According to PET-OMAD-S+D3(BJ) (machine-learned potential), a two-dimensional structure of Sn₂GeSe₆ (P3̄1m, no. 162) (thickness 1 layer) has a cleavage energy of 0.6 J/m².
According to DFT (PBEsol), Li2ClF (P4/mmm) has a formation energy of -2.3 eV per atom.